GGA-PBEsol run on YAl4N5 (I4/m) finished: ρ = 4.558 g/cc, average nearest-neighbor distance ⟨dNN⟩ = 1.981 Å, cell parameter a = 6.629 Å, unit-cell edge length c = 4.424 Å, mean Al–neighbor distance (6 nearest neighbors) = 2.112 Å
GGA-PBE run on hexagonal diamond tin (P6₃/mmc) finished: ρ = 5.363 g/cc, average nearest-neighbor distance ⟨dNN⟩ = 2.876 Å, cell parameter a = 4.692 Å, unit-cell edge length c = 7.712 Å, mean Sn–neighbor distance (4 nearest neighbors) = 2.880 Å [experimental value: Sn (β (white), I41/amd): density = 7.31 g/cm³ (293 K)]
PET-OMat-S (machine-learned potential) run on CrPtSe₄, freestanding sheet (remark: doubtful: the cell and its end members may not have kept one structure) finished: mixing energy relative to isostructural CrSe₂ and PtSe₂ sheets = 41.85 meV atom⁻¹
GGA-PBEsol run on delta-Al3Ni2 (P-3m1), neutral Ni vacancy, 30-atom cell finished: D(E) averaged from about 0.4 eV below to about 0.4 eV above EF = 0.298 states/eV per atom
HSEsol run on boron arsenide (BAs) (P6₃/mmc), freestanding sheet, 3L finished: EA = 4.92 eV
DFT-LDA run on ordered In₀.₇₅Ga₀.₂₅N (Pm), cadmium at the gallium position (Cd_Ga), site fraction 1/4 finished: cell parameter a = 5.583 Å, unit-cell parameter b = 3.447 Å, unit-cell edge length c = 5.946 Å, average distance from the dopant site to its 4 nearest neighbors = 2.226 Å, volume change per atom = 1.982 %
GGA-PBE run on L12 Fe₃Ni (Pm-3m) finished: volume = 11.6 A^3/atom
PBEsol+D3 run on Ga₄Al₃InN₈ (R-3m) (remark: doubtful: it includes the strain energy of another functional's geometry) finished: ΔH_mix relative to GaInN₂ (R-3m) and GaAlN₂ (R-3m) = 66.08 meV atom⁻¹
PBE+D3(BJ) run on LaYC₂I₂ (Cm) finished: heat of formation = -1.09 eV atom⁻¹
r2SCAN+D3(BJ) run on cadmium hafnate (CdHfO₃) (Cm), neutral vacancy on the oxygen sublattice (V_O) (site 3 of 6), 30-site supercell finished: theoretical gap between the highest occupied and lowest unoccupied levels = 1.363 eV
GGA-PBE run on ordered W₀.₅Mo₀.₅S₂ (C2/m), freestanding sheet, 2L finished: E_vac − E_VBM = 5.36 eV
PET-MAD-S 1.6 (machine-learned potential) run on TaMoS2Te2 (P-6m2), Ga substituting for Mo, 1 in 4 (remark: doubtful: it includes the strain energy of another functional's geometry) finished: substitutional energy = 3.08 eV
GGA-PBE run on Pt₂CdSn(11-20) surface (P-6m2), thickness t = 8.3 Å (remark: doubtful) finished: D(E) averaged from about 0.2 eV below to about 0.2 eV above EF = 0.357 states/eV per atom
PBEsol+D3 run on In₂Ga₂SeS₃, freestanding sheet (remark: doubtful: it includes the strain energy of another functional's geometry) finished: mixing energy relative to isostructural InGaS₂ and InGaSe₂ sheets = 10.00 meV atom⁻¹
MACE-MPA-0 (machine-learned potential) run on InGaPAs(11-20) surface (R3m), thickness t = 4.1 Å finished: E_surf = 0.49 J/m^2
r2SCAN+SOC run on TiTaSi4 (Amm2), neutral Si vacancy (site 2 of 4), 30-atom cell finished: D(E) averaged from about 0.4 eV below to about 0.4 eV above EF = 0.307 states/eV per atom